First-principles data

Gd substituting for B in zinc-blende BP (space group No. 216) was studied in DD-RSH-CAM, where its d_NN(Gd–P) at q = +1 equals 2.46 Å, its off-center displacement of Gd (charge state +1) equals 0.84 Å, its d_NN(Gd–P) at q = 0 equals 2.50 Å and its off-center displacement of Gd (charge state 0) equals 0.83 Å.

Within LAK on r2SCAN geometries, an In atom (bonded to 5 O; 2.63 Å from the defect) at two interstitial H from a split H2 (charge 0; as one H on metal and a hydroxyl; the metals nearest to either H are Zn at 1.7 Å, In at 2.1 Å, In at 2.6 Å, In at 2.8 Å and In at 2.9 Å) in amorphous In-Zn oxide (In:Zn = 2:1) (remark: such values missed their lab check, which had only other elements; a learned potential made the glass) is found to have a C_Q (e²qQ/h) of ¹¹⁵In of -314 MHz.